{"formula": "ScZrN2", "sg": "P63/mmc, no. 194", "xc": "PBEsol", "net moment [μB/atom]": 0.0}
{"formula": "Sr8Be2GeSi5B4O28", "sg": "P1, no. 1", "xc": "r²SCAN", "net moment [μB/atom]": 0.0}
{"formula": "K4In3GaP4", "sg": "Pm, no. 6", "xc": "r²SCAN", "net moment [μB/atom]": 0.0}
{"formula": "La2BiO2", "sg": "Cmcm", "xc": "r2SCAN+rVV10", "net moment [μB/atom]": 0.0}
{"formula": "Rb2TlCdGaSe4", "sg": "P212121, no. 19", "xc": "r²SCAN", "net moment [μB/atom]": 0.0}
{"formula": "MgVO2", "sg": "R-3m, no. 166", "xc": "r2SCAN+U", "net moment [μB/atom]": 0.0}
{"formula": "Ti4CO3", "sg": "Pm-3m, no. 221", "xc": "r²SCAN", "remark": "the magnetic order is undecided", "net moment [μB/atom]": 0.0}
{"formula": "Co2Si", "sg": "Fm-3m", "xc": "r²SCAN", "remark": "the magnetic order is undecided", "net moment [μB/atom]": 0.0}
{"formula": "In4Bi3", "sg": "P21/m, no. 11", "xc": "r2SCAN+rVV10", "net moment [μB/atom]": 0.0}
{"formula": "AgP2", "sg": "P21/c, no. 14", "xc": "r2SCAN+rVV10", "net moment [μB/atom]": 0.0}
{"formula": "Sc2Zr2GeO6(BO3)2", "sg": "C2, no. 5", "xc": "r²SCAN", "net moment [μB/atom]": 0.0}
{"formula": "InC3Te", "sg": "P-6m2, no. 187", "xc": "rev-vdW-DF2", "net moment [μB/atom]": 0.0}
{"formula": "CdZn2MoN4", "sg": "Pmn21", "xc": "r²SCAN", "net moment [μB/atom]": 0.0}
{"formula": "K2LiAgTeSe", "sg": "P4/nmm", "xc": "r²SCAN", "net moment [μB/atom]": 0.0}
{"formula": "Ag3Ga3W2O12", "sg": "Ia-3d, no. 230", "xc": "r2SCAN+U", "net moment [μB/atom]": 0.0}
{"formula": "AlSi3O3N3", "sg": "Amm2, no. 38", "xc": "r²SCAN", "net moment [μB/atom]": 0.0}